First-principles data

Crystal, Space group, System, Method, Result
In4AlP2Sb3, Imm2, "(010) surface, 6.6 Å film", HISS+SOC, theoretical lowest direct bandgap 1.018 eV
Hf5In, "P-62m, no. 189", "(10-10) face, 14.1 Å film", HSE, density of states within about 0.2 eV of the Fermi energy 0.635 states/eV per atom